Simulation summary

[HSE06//r2SCAN+rVV10] Si(111), with one OH on each top Si atom, after replacing 7.8 OH per nm² by F, 1.15 nm² cell (remark: r2SCAN+rVV10 missed its lab check on level shifts): VBM of the upper half of the slab vs. vacuum = -7.07 eV, lowest unoccupied state in the upper half of the slab, referenced to the vacuum level = -5.47 eV